Crystal; System; Method; Remark; out-of-plane IR intensity per cell [km/mol]
amorphous SiO2 surface model (OH coverage = 4.1 nm⁻²); band of the symmetric Si-Cl stretch of Cl bonded to Si (one mode per cell) at the reacting site after the step O-H* + SiHCl3 → O-SiHCl2* + HCl, in-plane cell area of 1.5 nm²; rev-vdW-DF2; "not checked against measurements; one small patch, and a learned potential made the glass; the product may have lower forms; less sure, as it couples to atoms that were held"; 0.1
clean Mo(110); band of the antisymmetric deformation of CH3 bonded to three Mo (2 modes per cell) at the reacting site after the step AlMe3 → AlMe2* + Me*, in-plane cell area of 1.1 nm²; rev-vdW-DF2; "not checked against measurements; the product may have lower forms"; 1.9
amorphous InGaZnO4 surface model (OH coverage = 6.9 nm⁻²); "band of the bend of OH bonded to two Zn (the higher in wavenumber of 2 such; one mode per cell) at the reacting site after the step O-H* + Si(OEt)4 → O-Si(OEt)3* + EtOH, in-plane cell area of 1.2 nm²"; r2SCAN+rVV10; "not checked against measurements; one small patch, and a learned potential made the glass; the product may have lower forms"; 1.6
(2×1) reconstruction of clean Si(001); band of the Ge-H stretch of GeH bonded to three Si (one mode per cell) at the reacting site after the step H2O(g) → OH* + H* (at the two atoms of one dimer (bare Si and bare Ge)), in-plane cell area of 2.4 nm²; GGA-PBEsol; "not checked against measurements; the product may have lower forms"; 20
NH2/NH-terminated β-Si3N4(0001) (6.0 NH2 nm⁻², 6.0 NH nm⁻²); band of the Si-N stretch of NH2 bonded to Si (2 modes per cell) at the reacting site before the step N-H* + SiMe3Cl → N-SiMe2Cl* + CH4, in-plane cell area of 1.5 nm²; GGA-PBEsol; not checked against measurements; 19
amine-functionalized monoclinic HfO2(001) (3.8 bridging NH2 per nm², 3.8 bridging OH per nm²); band of the antisymmetric N-H stretch of weakly hydrogen-bonded NH2 bonded to two Hf (one mode per cell) at the reacting site after the step N-H* + MoO2Cl2 → N-MoO2Cl* + HCl, in-plane cell area of 1.1 nm²; r2SCAN+rVV10; "not checked against measurements; the product may have lower forms"; 0.2
clean Ru(0001); band of the C-H stretch of CH bonded to two C, Pt and Ru (4 modes per cell) at the reacting site after the step Pt(MeCp)Me3 → C9H15Pt* + H* (Pt(MeCp)Me3 dissociates at a C-H bond of the ring's methyl), in-plane cell area of 1.0 nm²; rev-vdW-DF2; "not checked against measurements; the product may have lower forms"; 0.5